First-principles data

| Compound | Case | Theory | Hirshfeld charge on the Ir in the product [e] |
|---|---|---|---|
| gas-phase oxidative addition of SiH<sub>2</sub>Cl<sub>2</sub> to Ir(acac) to give Ir(SiH<sub>2</sub>Cl)(acac)Cl | acac: acetylacetonate | ωB97X-D3(BJ) | 0.24 |